optB88-vdW//r²SCAN+rVV10 run on amorphous HfO2 with 6.7 OH per nm², reaction O-H* + Hf(MeCp)2Me2 → O-Hf(MeCp)2Me* + CH4 (Hf(MeCp)2Me2 = dimethylbis(methylcyclopentadienyl)hafnium) at a full inhibitor layer of acetylacetone (enol) (bound by Hacac + OH* → C5H7O2* + H2O; 3.3 per nm²), 1.19 nm² cell (remark: not checked against measurements; from a constrained structure, not a true saddle; one patch of a glass that a learned potential made) finished: energy of the transition state with respect to the separated reactants = 2.72 eV, activation energy from the adsorbed state = 3.68 eV, ΔE‡ shift of the TS level by the inhibitor (inhibited − uninhibited, best site on each) = 3.31 eV